DFT results

VRbCl3 (P63/mmc) by r2SCAN+U+rVV10 -> mean Bader charge (Rb) 0.89 e, mean Bader charge (V) 1.41 e, mean Bader charge (Cl) -0.77 e
NaSiBO4 (P63) by DFT (r2SCAN) -> mean Bader charge (Na) 0.89 e, mean Bader charge (Si) 3.33 e, mean Bader charge (B) 2.46 e, mean Bader charge (O) -1.67 e
In2MgLa (Fm-3m) by DFT (r2SCAN) -> mean Bader charge (La) 1.21 e, mean Bader charge (Mg) 1.38 e, mean Bader charge (In) -1.30 e
VSrCsO4 (P21/m) by DFT (r2SCAN) -> mean Bader charge (Cs) 0.88 e, mean Bader charge (Sr) 1.64 e, mean Bader charge (V) 2.19 e, mean Bader charge (O) -1.18 e
GaZn8Cu2 (C2/m) by DFT (r2SCAN) -> mean Bader charge (Cu) -0.25 e, mean Bader charge (Zn) 0.08 e, mean Bader charge (Ga) -0.16 e
GaPdAu2 (Fmmm) by DFT (r2SCAN) -> mean Bader charge (Au) -0.33 e, mean Bader charge (Pd) -0.12 e, mean Bader charge (Ga) 0.77 e
InRuCoTa (F-43m) by DFT (r2SCAN) -> mean Bader charge (Ta) 1.18 e, mean Bader charge (Co) -0.33 e, mean Bader charge (Ru) -1.17 e, mean Bader charge (In) 0.32 e
La2RbCl6 (C2/c) by r2SCAN+rVV10 -> mean Bader charge (Rb) 0.89 e, mean Bader charge (La) 1.86 e, mean Bader charge (Cl) -0.77 e
Zn2NiHf (Cmcm) by DFT (r2SCAN) -> mean Bader charge (Hf) 1.54 e, mean Bader charge (Ni) -0.94 e, mean Bader charge (Zn) -0.30 e
CsGeI3 (R3m) by r2SCAN+rVV10 -> mean Bader charge (Cs) 0.85 e, mean Bader charge (Ge) 0.70 e, mean Bader charge (I) -0.52 e
SnPt7Sb2 (I4/mmm) by DFT (r2SCAN) -> mean Bader charge (Pt) -0.46 e, mean Bader charge (Sn) 1.23 e, mean Bader charge (Sb) 0.98 e
Pu3ScK4O12 (I4/m) by r2SCAN+U -> mean Bader charge (K) 0.85 e, mean Bader charge (Sc) 2.14 e, mean Bader charge (Pu) 2.67 e, mean Bader charge (O) -1.13 e
LuKCs2As2 (Ibam) by r2SCAN+rVV10 -> mean Bader charge (Cs) 0.70 e, mean Bader charge (K) 0.72 e, mean Bader charge (Lu) 1.65 e, mean Bader charge (As) -1.89 e
Ag2PdSr8 (C2/m) by DFT (r2SCAN) -> mean Bader charge (Sr) 0.93 e, mean Bader charge (Pd) -2.72 e, mean Bader charge (Ag) -2.37 e
MnSbS2Cl (Pnma) by r2SCAN+rVV10 -> mean Bader charge (Mn) 1.34 e, mean Bader charge (Sb) 1.32 e, mean Bader charge (S) -0.97 e, mean Bader charge (Cl) -0.73 e
CdCaRb2Br6 (P21/c) by r2SCAN+rVV10 -> mean Bader charge (Rb) 0.86 e, mean Bader charge (Ca) 1.56 e, mean Bader charge (Cd) 1.12 e, mean Bader charge (Br) -0.73 e
RuPaB4 (Cmmm) by DFT (r2SCAN) -> mean Bader charge (Pa) 1.90 e, mean Bader charge (Ru) -0.01 e, mean Bader charge (B) -0.47 e
Zn2Ni2Sr (Fddd) by DFT (r2SCAN) -> mean Bader charge (Sr) 1.37 e, mean Bader charge (Ni) -0.51 e, mean Bader charge (Zn) -0.17 e
Co3Al4 (R-3m) by DFT (r2SCAN) -> mean Bader charge (Co) -2.13 e, mean Bader charge (Al) 1.60 e
AlInLa (P-6m2) by DFT (r2SCAN) -> mean Bader charge (La) 1.43 e, mean Bader charge (In) -1.73 e, mean Bader charge (Al) 0.31 e
Pt2PdP (Cmcm) by DFT (r2SCAN) -> mean Bader charge (Pd) 0.05 e, mean Bader charge (Pt) -0.21 e, mean Bader charge (P) 0.36 e
Sr3Ir2In3 (Cmcm) by DFT (r2SCAN) -> mean Bader charge (Sr) 1.33 e, mean Bader charge (Ir) -1.66 e, mean Bader charge (In) -0.22 e
Zr2Sc5 (C2/c) by DFT (r2SCAN) -> mean Bader charge (Sc) 0.86 e, mean Bader charge (Zr) -2.15 e
C12H16N2O6S2 (P21/c) by r2SCAN+rVV10 -> mean Bader charge (C) 0.01 e, mean Bader charge (H) 0.25 e, mean Bader charge (O) -1.41 e, mean Bader charge (N) -1.16 e, mean Bader charge (S) 3.37 e
C13H12ClN3O3S (P-1) by r2SCAN+rVV10 -> mean Bader charge (C) 0.25 e, mean Bader charge (H) 0.16 e, mean Bader charge (O) -1.34 e, mean Bader charge (N) -1.36 e, mean Bader charge (S) 3.14 e, mean Bader charge (Cl) -0.24 e
NpNiTlSe3 (P21/m) by r2SCAN+rVV10 -> mean Bader charge (Tl) 0.61 e, mean Bader charge (Ni) 0.42 e, mean Bader charge (Np) 1.79 e, mean Bader charge (Se) -0.94 e
La8Si3Te4S (R-3m) by r2SCAN+rVV10 -> mean Bader charge (La) 1.56 e, mean Bader charge (Si) -1.91 e, mean Bader charge (Te) -1.32 e, mean Bader charge (S) -1.48 e
Cs3Ca2At2Br5 (I4/mmm) by r2SCAN+rVV10 -> mean Bader charge (Cs) 0.84 e, mean Bader charge (Ca) 1.54 e, mean Bader charge (At) -0.77 e, mean Bader charge (Br) -0.81 e
Al51Cr7Ca4 (P-3m1) by DFT (r2SCAN) -> mean Bader charge (Ca) 1.29 e, mean Bader charge (Cr) -2.26 e, mean Bader charge (Al) 0.21 e
CuPd3Sr2Sb4 (P-4m2) by DFT (r2SCAN) -> mean Bader charge (Sr) 1.44 e, mean Bader charge (Pd) -0.70 e, mean Bader charge (Cu) -0.06 e, mean Bader charge (Sb) -0.18 e
AuYBaS3 (Cmcm) by DFT (r2SCAN) -> mean Bader charge (Ba) 1.50 e, mean Bader charge (Y) 2.03 e, mean Bader charge (Au) -0.09 e, mean Bader charge (S) -1.15 e
Ga5La (I4/mmm) by DFT (r2SCAN) -> mean Bader charge (La) 1.40 e, mean Bader charge (Ga) -0.28 e